DFT results

r2SCAN predicts that ThMg2Si2 [P4/mmm, no. 123] has a ΔE for the lowest-energy site swap of two unlike atoms of 2.79 eV.